Computed values

Formula, Space group, System, Theory, Ionisation energy [eV]
YAgTe2, P3m1, "(10-12) surface, ending in AgTe over Y, from the bulk band edges", HSE06, 5.41